Calculated properties

amorphous oxide of In and Zn in the atomic ratio 1:1, In atom (neighbours O at 2.12, 2.25, 2.26, 2.30 and 2.33 Å; H at 1.79 Å; nearest metal In at 3.15 Å; 1.79 Å from the defect) at interstitial H (charge -1; as H on metal; nearest metals In at 1.8 Å, Zn at 2.6 Å, In at 3.1 Å, Zn at 3.1 Å and Zn at 3.1 Å) by LAK on r2SCAN geometries (remark: such values missed their lab check, which had only other elements; a learned potential made the glass; usually not the lowest form at this charge) => indium-115 quadrupolar coupling C_Q 321 MHz, η$_Q$ 0.71
a-InGaZnO (In:Ga:Zn = 4:1:1), In atom (bonded to 6 O; 2.58 Å from the defect) at an O vacancy holding one H (charge -1; as H on metal; the missing O was bonded to 1 In and 2 Ga; nearest metals Ga at 1.6 Å, In at 1.7 Å, Ga at 2.1 Å, In at 3.5 Å and In at 3.6 Å) by LAK on r2SCAN geometries (remark: such values missed their lab check, which had only other elements; a learned potential made the glass; it may ionize in a larger cell; metals trap two of the electrons, and in HSE06 such forms are almost never as stable as charge +1) => indium-115 quadrupolar coupling C_Q -162 MHz
amorphous oxide of In and Ga in the atomic ratio 1:1, In atom (bonded to 5 O; 2.80 Å from the defect) at interstitial H (charge -1; as H on metal; nearest metals In at 1.7 Å, Ga at 2.7 Å, In at 2.8 Å, Ga at 2.8 Å and Ga at 3.4 Å) by HSE06 on r2SCAN geometries (remark: such values missed their lab check, which had only other elements; a learned potential made the glass; usually not the lowest form at this charge) => indium-115 quadrupolar coupling C_Q 168 MHz
amorphous oxide of In and Zn in the atomic ratio 5:1, In atom (bonded to 6 O; 2.68 Å from the defect) at an O vacancy holding one H (charge -1; as H on metal; the missing O was bonded to 4 In; nearest metals In at 2.0 Å, In at 2.2 Å, In at 2.3 Å, In at 2.4 Å and Zn at 3.3 Å) by r2SCAN (remark: such values missed their lab check, which had only other elements; a learned potential made the glass; it may ionize in a larger cell; metals trap two of the electrons, and in HSE06 such forms are almost never as stable as charge +1) => indium-115 quadrupolar coupling C_Q -67 MHz, η$_Q$ 0.56
a-InGaZnO (In:Ga:Zn = 2:3:1), In atom (bonded to 6 O; 3.73 Å from the defect) at an O vacancy (charge 0; the missing O was bonded to 2 In and 2 Ga; nearest metals Ga at 1.7 Å, In at 1.9 Å, Ga at 2.6 Å, In at 2.7 Å and Ga at 3.6 Å) by HSE06 on r2SCAN geometries (remark: such values missed their lab check, which had only other elements; a learned potential made the glass) => indium-115 quadrupolar coupling C_Q -279 MHz
a-InGaZnO (In:Ga:Zn = 5:1:6), In atom (bonded to 6 O; 3.03 Å from the defect) at an O vacancy with one H 2.7 Å away (charge -1; as H on metal; the missing O was bonded to 1 In, 1 Ga and 1 Zn; the metals nearest to the vacant site are Ga at 1.6 Å, Zn at 1.7 Å, In at 2.3 Å, Zn at 3.2 Å and Zn at 3.7 Å) by r2SCAN (remark: such values missed their lab check, which had only other elements; a learned potential made the glass; it may ionize in a larger cell; metals trap two of the electrons, and in HSE06 such forms are almost never as stable as charge +1; the sign means little, as η is near 1) => indium-115 quadrupolar coupling C_Q -144 MHz, η$_Q$ 0.93
In$_2$O$_3$ in the amorphous phase, In atom (bonded to 6 O at 2.07 to 2.52 Å), defect-free, quenched sample 7 by HSE06 on r2SCAN geometries (remark: such values missed their lab check, which had only other elements; a learned potential made the glass; the sign means little, as η is near 1) => indium-115 quadrupolar coupling C_Q 288 MHz
amorphous oxide of In and Ga in the atomic ratio 3:1, In atom (bonded to 5 O; 3.39 Å from the defect) at an O vacancy holding two H (charge 0; as two H on metals; the missing O was bonded to 3 In and 1 Ga; nearest metals Ga at 2.1 Å, In at 2.2 Å, In at 2.2 Å, In at 2.3 Å and In at 3.6 Å) by HSE06 on r2SCAN geometries (remark: such values missed their lab check, which had only other elements; a learned potential made the glass) => indium-115 quadrupolar coupling C_Q -82 MHz
a-InGaZnO (In:Ga:Zn = 3:1:2), In atom (neighbours O at 2.06, 2.06, 2.11, 2.22 and 2.25 Å; nearest metal Zn at 3.11 Å; 2.53 Å from the defect) at interstitial H (charge +1; as a hydroxyl; nearest metals Zn at 2.5 Å, In at 2.5 Å, In at 2.8 Å, In at 2.9 Å and Ga at 2.9 Å) by HSE06 on r2SCAN geometries (remark: such values missed their lab check, which had only other elements; a learned potential made the glass) => indium-115 quadrupolar coupling C_Q 342 MHz, η$_Q$ 0.63
amorphous oxide of In and Ga in the atomic ratio 1:2, In atom (bonded to 5 O; 3.80 Å from the defect) at interstitial H (charge -1; as H on metal; nearest metals Ga at 1.5 Å, Ga at 2.8 Å, Ga at 3.0 Å, Ga at 3.3 Å and In at 3.4 Å) by LAK on r2SCAN geometries (remark: such values missed their lab check, which had only other elements; a learned potential made the glass; usually not the lowest form at this charge) => indium-115 quadrupolar coupling C_Q -239 MHz
amorphous InGaZnO$_4$ cooled from the melt at 3 K/ps, In atom (with a share of the trapped electrons; neighbours O at 2.09, 2.17 and 2.18 Å; nearest metal In at 2.84 Å; 2.15 Å from the defect) at an O vacancy holding one H (charge -1; as H on metal; the missing O was bonded to 2 In and 2 Zn; nearest metals In at 1.7 Å, Zn at 1.9 Å, In at 2.1 Å, Zn at 2.4 Å and Ga at 3.4 Å) by HSE06 on r2SCAN geometries (remark: such values missed their lab check, which had only other elements; a learned potential made the glass; it may ionize in a larger cell; metals trap two of the electrons, and in HSE06 such forms are almost never as stable as charge +1) => indium-115 quadrupolar coupling C_Q 338 MHz, η$_Q$ 0.74
amorphous In-Ga-Zn oxide (In:Ga:Zn = 2:1:3), In atom (bonded to 6 O at 2.12 to 2.33 Å), defect-free, quenched sample 7 by r2SCAN (remark: such values missed their lab check, which had only other elements; a learned potential made the glass) => indium-115 quadrupolar coupling C_Q -193 MHz, η$_Q$ 0.83
amorphous oxide of In and Ga in the atomic ratio 2:1, In atom (bonded to 6 O; 3.23 Å from the defect) at interstitial H (charge -1; as a hydroxyl; nearest metals Ga at 2.6 Å, In at 2.7 Å, In at 2.7 Å, In at 2.8 Å and Ga at 3.0 Å) by r2SCAN (remark: such values missed their lab check, which had only other elements; a learned potential made the glass; it may ionize in a larger cell; metals trap two of the electrons, and in HSE06 such forms are almost never as stable as charge +1) => indium-115 quadrupolar coupling C_Q 199 MHz, η$_Q$ 0.70
a-InGaZnO (In:Ga:Zn = 2:1:1), In atom (bonded to 6 O at 2.14 to 2.28 Å), defect-free, quenched sample 8 by HSE06 on r2SCAN geometries (remark: such values missed their lab check, which had only other elements; a learned potential made the glass) => indium-115 quadrupolar coupling C_Q -147 MHz
amorphous oxide of In and Ga in the atomic ratio 1:5, In atom (bonded to 5 O at 2.08 to 2.34 Å), defect-free, quenched sample 6 by r2SCAN (remark: such values missed their lab check, which had only other elements; a learned potential made the glass) => indium-115 quadrupolar coupling C_Q -194 MHz, η$_Q$ 0.72
amorphous oxide of In and Zn in the atomic ratio 1:5, In atom (bonded to 5 O at 2.02 to 2.25 Å), defect-free, quenched sample 3 by HSE06 on r2SCAN geometries (remark: such values missed their lab check, which had only other elements; a learned potential made the glass) => indium-115 quadrupolar coupling C_Q -192 MHz
amorphous In-Ga-Zn oxide (In:Ga:Zn = 10:1:1), In atom (neighbours O at 2.09, 2.17, 2.19, 2.21, 2.25 and 2.30 Å; nearest metal In at 3.12 Å; 2.39 Å from the defect) at interstitial H (charge +1; as a hydroxyl; nearest metals In at 2.4 Å, In at 2.6 Å, In at 2.7 Å, In at 2.8 Å and In at 3.1 Å) by HSE06 on r2SCAN geometries (remark: such values missed their lab check, which had only other elements; a learned potential made the glass) => indium-115 quadrupolar coupling C_Q 127 MHz, η$_Q$ 0.22
amorphous In-Ga-Zn oxide (In:Ga:Zn = 3:1:1), In atom (bonded to 6 O; 3.76 Å from the defect) at interstitial H (charge -1; as H on metal; nearest metals In at 1.7 Å, Ga at 2.4 Å, Ga at 2.9 Å, In at 2.9 Å and In at 3.2 Å) by r2SCAN (remark: such values missed their lab check, which had only other elements; a learned potential made the glass; usually not the lowest form at this charge) => indium-115 quadrupolar coupling C_Q 162 MHz, η$_Q$ 0.83
amorphous In-Zn oxide (In:Zn = 1:2), In atom (bonded to 5 O at 2.05 to 2.23 Å), defect-free, quenched sample 4 by HSE06 on r2SCAN geometries (remark: such values missed their lab check, which had only other elements; a learned potential made the glass; the sign means little, as η is near 1) => indium-115 quadrupolar coupling C_Q -247 MHz
amorphous In-Ga-Zn oxide (In:Ga:Zn = 3:2:1), In atom (bonded to 5 O; 3.64 Å from the defect) at interstitial H (charge -1; as H on metal; nearest metals Ga at 1.7 Å, Ga at 1.9 Å, Ga at 2.8 Å, Ga at 2.9 Å and In at 3.3 Å) by LAK on r2SCAN geometries (remark: such values missed their lab check, which had only other elements; a learned potential made the glass; usually not the lowest form at this charge) => indium-115 quadrupolar coupling C_Q -343 MHz
a-InGaZnO (In:Ga:Zn = 1:4:1), In atom (bonded to 5 O and 1 H; to 5 O without the defect; 1.82 Å from the defect) at interstitial H (charge -1; as H on metal; nearest metals Zn at 1.7 Å, In at 1.8 Å, Ga at 2.8 Å, Ga at 2.9 Å and Ga at 3.4 Å) by LAK on r2SCAN geometries (remark: such values missed their lab check, which had only other elements; a learned potential made the glass; usually not the lowest form at this charge) => indium-115 quadrupolar coupling C_Q -144 MHz
amorphous oxide of In and Zn in the atomic ratio 1:3, In atom (bonded to 6 O at 2.07 to 2.37 Å), defect-free, quenched sample 6 by HSE06 on r2SCAN geometries (remark: such values missed their lab check, which had only other elements; a learned potential made the glass) => indium-115 quadrupolar coupling C_Q -241 MHz
a-InGaZnO (In:Ga:Zn = 1:2:1), In atom (bonded to 4 O; 3.83 Å from the defect) at an O vacancy holding one H (charge +1; as H on metal; the missing O was bonded to 1 In and 2 Ga; nearest metals Ga at 1.6 Å, Ga at 2.8 Å, In at 2.8 Å, In at 2.9 Å and Zn at 3.2 Å) by HSE06 on r2SCAN geometries (remark: such values missed their lab check, which had only other elements; a learned potential made the glass) => indium-115 quadrupolar coupling C_Q 214 MHz
amorphous oxide of In and Zn in the atomic ratio 2:1, In atom (bonded to 5 O; 3.87 Å from the defect) at an O vacancy with one H 3.7 Å away (charge -1; as H on metal; the missing O was bonded to 1 In and 2 Zn; the metals nearest to the vacant site are Zn at 1.7 Å, In at 1.8 Å, Zn at 1.8 Å, Zn at 3.0 Å and In at 3.4 Å) by r2SCAN (remark: such values missed their lab check, which had only other elements; a learned potential made the glass; it may ionize in a larger cell; metals trap two of the electrons, and in HSE06 such forms are almost never as stable as charge +1) => indium-115 quadrupolar coupling C_Q 159 MHz, η$_Q$ 0.52